Simulation summary

Q: What does r2SCAN on HSE06 geometries give for a Ta-on-Hf substitution neighboring a Sc-on-Hf substitution (Ta_Hf–Sc_Hf) in baddeleyite-type HfO₂ (defect charge +1, electron spin 1/2, point symmetry ~C1)?
A: The net spin on all the Hf atoms is -0.04 electrons, the net spin on all the O atoms is 1.05 electrons, the net spin on all the Sc atoms is -0.01 electrons and the net spin on all the Ta atoms is 0.00 electrons.